Calculated properties

When Ge2 Pb1 Sn1 in Pmm2 is calculated with PBEsol, the formation energy from the elements is 0.22 eV per atom.

We ran LDA on Li6NiCl8 in Fm-3m and found that its formation energy from the elements is -1.77 eV per atom.

We ran PBEsol on Co2 Ni1 Ru1 in P-6m2 and found that its formation energy from the elements is 0.12 eV per atom.

We ran PBE on Ge1 Na2 O4 Sn1 in P-6m2 and found that its formation energy from the elements is -1.26 eV per atom.

When PtPd2CoSi4 in Pm is calculated with SevenNet-l3i5 (machine-learned potential), the formation energy from the elements is -0.56 eV per atom.

We ran PBEsol on Si4 V1 Zr1 in F222 and found that its formation energy from the elements is -0.54 eV per atom.

We ran rev-vdW-DF2 on ScB2P3 in Cmcm and found that its formation energy from the elements is -0.19 eV per atom.

When C2 Ge2 Nb1 Si3 in P3m1 is calculated with PBE, the formation energy from the elements is 0.15 eV per atom.

When TiMoCo4 in F-43m is calculated with PET-OMat-S (machine-learned potential), the formation energy from the elements is -0.12 eV per atom.

When Ge4 Ni3 Pt1 Ru3 in P3m1 is calculated with r2SCAN (remark: doubtful: it includes the strain energy of another functional's geometry), the formation energy from the elements is -0.14 eV per atom.

When C2 Hf1 Si1 in P3m1 is calculated with PET-OMAD-S (machine-learned potential), the formation energy from the elements is -0.08 eV per atom.

We ran LDA on Al1 O6 Sc3 in R3 (remark: doubtful: it includes the strain energy of another functional's geometry) and found that its formation energy from the elements is -3.87 eV per atom.

When O5 Se4 Te3 in Amm2 is calculated with r2SCAN (remark: doubtful: it includes the strain energy of another functional's geometry), the formation energy from the elements is -0.23 eV per atom.

When O2 Pb1 Sn1 in P4mm is calculated with r2SCAN+rVV10 (remark: doubtful: it includes the strain energy of another functional's geometry), the formation energy from the elements is -1.39 eV per atom.

When Pb5 S1 Se1 Te3 in I4mm is calculated with PBE, the formation energy from the elements is -0.44 eV per atom.

When TiTaNb2Ni8 in R3m is calculated with r2SCAN+rVV10 (remark: doubtful: it includes the strain energy of another functional's geometry), the formation energy from the elements is -0.21 eV per atom.